Experiment gives unstrained YFe2B2 (CeAl2Ga2 type, I4/mmm) a = 3.546, c = 9.555 Å. We ran PBE on YFe2B2 [I4/mmm] (-4.5% biaxial strain in the (100) plane) and found that its lattice constant c is 9.007 Å, its density is 6.458 g/cm³, its mean distance to the nearest neighbour is 2.136 Å, its shortest distance from Fe to its first shell of neighbours is 1.967 Å, its longest distance from Fe to its first shell of neighbours is 2.045 Å and its strain normal to the (100) plane is 2.112 %.

When a sheet of SbP (+3% biaxial strain in its plane) is calculated with PBE (remark: doubtful), the ionization energy is 4.50 eV.

When monoclinic CuF2 [P21/c] is calculated with r2SCAN (remark: not the ground state), the calculated band gap is 0.58 eV.

When PtCuAl₂ [No. 99] is calculated with PBEsol, the energy of formation is -0.37 eV/atom.

When Pb2HfZrO6 [P4/mmm] is calculated with LDA, the calculated smallest direct gap is 2.330 eV.

When SiSH₂ [No. 123] is calculated with rev-vdW-DF2, the density of states within about 0.2 eV of the Fermi level is 0.237 states/eV per atom and the mean Fermi velocity is 4.380 10⁵ m/s.

When Mn₂Co₅Pt [No. 123] is calculated with LAK, the calculated band gap is 0.00 eV.

We ran PBE on TaCr₂ [No. 194] ((11-20) plane strained biaxially by +2.4%, remaining dimensions unchanged) and found that its mean distance to the nearest neighbour is 2.586 Å, its shortest distance from Ta to its first shell of neighbours is 2.880 Å and its longest distance from Ta to its first shell of neighbours is 3.127 Å.